ordered Ta0.5Nb0.5C (I4_1/amd), (001) face, 6.7 Å film; DFT (r2SCAN); work function 3.48 eV
orthorhombic gersdorffite (nickel arsenic sulfide), (100) face, 11.2 Å film; DFT (PBEsol); work function 5.00 eV
PtTa5 (C2/m), (110) face, 12.7 Å film; DFT (r2SCAN); work function 3.73 eV
GaPd2Sc2 (Immm), (100) face, 8.5 Å film; r²SCAN+SOC; work function 4.11 eV
AlIn8 (I4/mmm), (100) face, 10.1 Å film; DFT (PBEsol); work function 3.85 eV
Zn2RhBa (R3m), (11-20) face, 4.4 Å film; SG4; work function 2.72 eV
Pt2ZrSi2 (P4/nmm), (100) face, 7.8 Å film; DFT (PBEsol); work function 4.57 eV
InRuSc, (10-10) thin film, about 11 Å thick (on the ordered crystal's own axes); DFT (PBEsol); work function 4.28 eV
MgAu2Bi (P4/mmm), (110) surface, 7.3 Å film; r²SCAN+D4; work function 4.18 eV
PtCoW (Imm2), (010) face, 9.2 Å film; DFT (LDA); work function 5.13 eV
Pt3Fe2 (Fdd2), (010) face, 6.5 Å film; MS-PBEl; work function 4.66 eV
WB2 (tungsten diboride) (R-3m), (11-20) face, 6.0 Å film; r²SCAN+SOC; work function 4.85 eV